DFT results

Formula	Symmetry	Case	Method	Remark	Energy of substitution [eV]
CaPt3B	P-6m2	B-site N (N_B), 1 in 6	PET-OMAD-S (machine-learned potential)	-	4.0
CdSiP2 chalcopyrite	-	Cd-site Sb (Sb_Cd), 1 in 8	PBEsol	doubtful	2.4